crystal & symmetry & system & method & remark & substitution energy [eV] \\
\hline
Hf$_4$SnSe$_8$Te$_2$ & P3m1 & Te-site Sb (Sb$_\text{Te}$) (site 1 of 2), 1 out of 6 & rVV10 & - & 1.35 \\
In$_4$Ga$_4$SeTe$_7$ & Pm & Ga-site Ge (Ge$_\text{Ga}$) (site 2 of 4), 1 out of 8 & SevenNet-l3i5 (machine-learned potential) & doubtful: it includes the strain energy of another functional's geometry & 0.77 \\
ZrTiSe$_3$Te & Pm & Te-site As (As$_\text{Te}$) (next to 2 Ti and 1 Zr), 1 out of 4 & rVV10 & - & 0.85 \\
Ba2CaSnSe4 & P2/m & In substituting for Sn, 1 in 4 & r2SCAN & - & 0.22 \\
In$_4$Al$_2$P$_3$As$_3$ & P3m1 & Al-site Pb (Pb$_\text{Al}$) (site 1 of 2), 1 out of 8 & AM05 & doubtful: it includes the strain energy of another functional's geometry & 1.51 \\
YScCu2Ga2 & P-3m1 & Ta substituting for Sc, 1 in 6 & PET-OMat-S (machine-learned potential) & - & 1.26 \\
rhombohedral BaBiO$_3$ & - & Bi-site Zn (Zn$_\text{Bi}$) (site 2 of 2), 1 out of 6 & PBEsol & - & 0.29 \\
Pt4Pd5In4 & P-1 & Al substituting for In, 1 in 8 & PBEsol & - & -0.87 \\
InGa$_2$Sb$_3$ & C2 & In-site Al (Al$_\text{In}$), 1 out of 6 & PBEsol & - & 0.07 \\
Li$_2$Sn$_2$Se$_3$ & P-1 & Sn-site Ga (Ga$_\text{Sn}$), 1 out of 10 & MS-B86bl & doubtful: it includes the strain energy of another functional's geometry & 0.69 \\
chalcopyrite CuInS$_2$ & - & Cu-site Li (Li$_\text{Cu}$), 1 out of 8 & HSE06 & doubtful: it includes the strain energy of another functional's geometry & -1.73 \\
Sn$_2$Pt$_3$S$_2$Se$_8$ & P3m1 & S-site Br (Br$_\text{S}$) (next to 3 Pt), 1 out of 6 & HSE06+D3(BJ) & doubtful: a missing or small moment may come from starting with too little spin, or none & 0.93 \\